DFT results

1. Al3NiRu2 in P-3m1, No. 164, at a pressure of 2.5 GPa: mBEEF D(E) averaged from about 0.2 eV below to about 0.2 eV above EF 0.215 states/eV per atom
2. AlBaCa2 in P4/mmm, No. 123: MACE-MPA-0 (machine-learned potential) incompressibility 19 GPa
3. Al2PtRh in Cmmm, No. 65, with the lattice vectors of RhNiAl2: HSE06 (remark: doubtful: it relaxed to a cell whose proportions differ from the given one's by over 8%) min. optical phonon freq. at Γ (imag. as negative) 86.60 1/cm
4. Al2AsIn2Sb3 in R3m, No. 160: PBEsol (remark: without LO-TO splitting) top zone-centre optical mode 346 1/cm
5. CSc2Se in P63/mmc, No. 194: PBEsol (remark: doubtful) basal-plane resistivity due to electron-phonon scattering at room temperature 39.37 μΩ cm, phonon-limited resistivity along the c axis at room temperature 84.97 μΩ cm, EPC constant λ 0.176, mean free path le of conduction electrons at room temperature 12.72 nm
6. Si2GeAl in Cm, on the lattice of Si2GeSn: HSE06 calculated electronic band gap 0.00 eV
7. MgZrIrNi in F-43m: r2SCAN cell volume per atom 15.8 A^3/atom
8. ordered W0.375Mo0.625 in Fmmm, No. 69: PET-MAD-S 1.6 (machine-learned potential) cell volume per atom 15.9 A^3/atom